Calculated properties

O vacancy near the amorphous Al2O3/amorphous InGaZnO4 interface, d_int = 2.4 Å (in a-InGaZnO4, from interface #1) / HISS (remark: one site in one model; one charge is only metastable; the glass itself may hold the carrier; a nearby site is lower; a lower state of another sort isn't counted; a lower structure may be missing; the same calculation in HSE06 missed its lab check) / transition level above valence band of amorphous InGaZnO4 (+2/+1) 3.58 eV
interstitial N2 molecule in amorphous In-Ga-Zn oxide (In:Ga:Zn = 1:2:1), site beside a cavity, molecular N2 when q = 0, no metal–N bond at either end, n-type limit with E_F at the CBM, vs. N2 gas / DD-PBE0 (remark: a learned potential made the glass; not checked against measurements; without dispersion; one site in one model) / formation energy (charge 0) 1.02 eV
Hf(N(CH3)2)3 adsorbed on Hf/N-terminated HfN(100) / optB88-vdW//rev-vdW-DF2 (remark: the same calculation in rev-vdW-DF2 missed its lab check; the program warned about an electronic state) / formation energy (against Hf(s), CH4(g), NH3(g) and H2(g)) 1.27 eV
LaF3(0001), top La atom (originally bonded to 9 F) carrying 2 CH3 (the surface has 2 F fewer), 1.33 nm² cell / r2SCAN+rVV10 / Bader charge of the La atom 2.28 e / total Bader charge of the ligands -1.32 e / outward displacement of the La atom 0.00 Å / length of the La atom's shortest bond to the surface 2.38 Å / number of the La atom's remaining bonds to the surface 7
neutral Ca atom interacting with a neutral Cd atom in vacuum, lowest electronic state found, positive when Cd carries the partial positive charge / scalar-relativistic r2SCAN / dipole moment (3.25 Å apart) 0.18 D
zircon-type HfSiO4, substitutional Ti on the Si site / HSE06 hybrid DFT (remark: less sure for a partly filled d or f shell; the host's gap may be too narrow; this method missed its lab check) / transition level above valence band (0/-1) 5.59 eV / transition level below conduction band (0/-1) 1.63 eV
dissociative electron ionisation of an isolated NbCl5(AsH3) molecule into NbCl4(AsH3)⁺, atomic chlorine and 2 outgoing electrons / ωB97M-V//ωB97X-D3(BJ) (remark: not checked against measurements) / thermochemical threshold energy at 0 K 10.37 eV
Y/Ta co-substituted Pca2₁ Hf0.5Zr0.5O2 (Y on 6.25% of cation sites, Ta on 6.25% of cation sites), (001) film, 0% biaxial strain, Hf14Zr14Y2Ta2O64 SQS cell, single domain, axis 1 = long axis, axis 3 ∥ P (fluorite reference) / DFT-LDA (remark: not checked against measurements) / elastic constant C11 406 GPa / elastic constant C22 401 GPa / elastic constant C33 381 GPa / elastic constant C23 136 GPa / elastic constant C13 131 GPa / elastic constant C12 167 GPa
InGaZnO4 (R3m) with Hf on 25% of the Zn sites (3.1×10²¹ cm⁻³), crystal with Ga and Zn in separate layers, periodic array of neutral dopants, at the undoped r2SCAN lattice, no spin-orbit coupling / TASK on r2SCAN geometries (remark: not checked against measurements) / shift of the conduction band edge on doping (aligned at the host's cores) -0.329 eV / spectral weight kept by the conduction band edge 98 % / share of the conduction band edge on Hf 2.0 %
aqueous cleavage of the Zn-O bond of Zn(OH)(H2O)2-OZn(OH)(H2O)2 (a cluster model of an oxide of In, Ga, Zn or Sn, such as IGZO or ITO) by F⁻, microsolvated by 3 extra waters, 1 mol/L etchant, metal binds the entering ligand first / ωB97M-V/C-PCM//B3LYP-D4 (remark: this method missed its lab check; the metal has fewer neighbors than in many solids, so may react far more easily than its film; the metal may hold too few waters; ωB97M-V's barriers on metals are below measured ones; forms with a further bridge, which can be much lower, were left out) / Gibbs energy barrier at 25 °C (largest rise from the reactants or any minimum reached first) 36.3 kJ/mol / log10 of the Eyring rate per bond in s⁻¹ (25 °C, 1 mol/L of etchant) 6.4
gas-phase dissociative ionization e⁻ + InMe2(OSiH3) → InMe2⁺ + SiH3O + 2 e⁻ / r2SCAN-D4//ωB97X-D3(BJ) (remark: not checked against measurements) / thermochemical threshold energy at 0 K 9.99 eV
BPSG with an atomic ratio B:P:Si = 3:2:14 (modeled as Si28B6P4O75), one CO molecule, saddle point at a single cell's diffusion bottleneck, whose center is 1.85 Å from the closest atom of the guest-free glass, closest contact d(C–O) = 2.43 Å / r2SCAN+rVV10 (remark: the glass is a bond-switching model; what the saddle joins is unconfirmed; the top is approximate, as no saddle converged) / Bader charge of the molecule -0.05 e / bond length in the molecule 1.141 Å / largest displacement of an atom of the glass 0.71 Å / strain energy of the glass 0.68 eV
atomic H adsorbed on Si-terminated tetragonal MoSi2(112) precovered with 9.7 Si per nm², 1.24 nm² cell / rev-vdW-DF2 (remark: the surface itself rearranges; the layer has a lower arrangement that the search missed) / net Bader charge on the adsorbate -0.62 e / work function change on adsorption 0.03 eV / highest harmonic wavenumber of the adsorbate 2037 cm-1
TiO2 (anatase), (001) film strained 50% of the way to the lattice of LaNiO3, space group I41/amd, the ideal anatase cell's axes a ≤ b / DFT (PBEsol) (remark: not checked against measurements) / lattice constant a 3.783 Å / lattice constant b 3.783 Å / lattice constant c 9.503 Å / volume per formula unit 33.99 Å³
bare GaAs(110), surface Ga atom (bonded to 3 As, and to N of the adsorbate; 0.1 Å below the adsorbate-free surface's top heavy atom; one of 2 alike) beside the adsorbed product of the step Hf(NMe2)4 → Hf(NMe2)3* + NMe2*, coverage 0.74 per nm² / r2SCAN+rVV10 (remark: the product may have lower forms) / shortest bond length Ga-As 2.46 Å / longest bond length Ga-As 2.57 Å / bond length Ga-N (to the adsorbate) 1.87 Å
MoP [#187], isolated 1.75 nm thick (0001) slab, thickness 11 atomic layers, two Mo-terminated surfaces, plus an ordered top-side H adlayer, areal density 5.5 at./nm² / r2SCAN meta-GGA / height of H above the film's highest atom 0.77 Å / shortest distance from adsorbed H to Mo 2.02 Å